Formula; Symmetry; Theory; Surface formation energy [J/m²]
BiGaO3 (01-12) surface; R3c, #161; r2SCAN; 0.75